DFT results

## K2VCl3F (Immm, No. 71), point defect Br_Cl (next to 1 V), site fraction 1/15
HSE06 results
remark: not the ground state
computed width of the largest electronic gap close to EF: 3.168 eV
computed energy of the lowest unoccupied state relative to the highest occupied state: 3.168 eV
net magnetic moment of the simulation cell (spin only): 15 Bohr magnetons
maximum spin magnetic moment on a single atom: 2.405 Bohr magnetons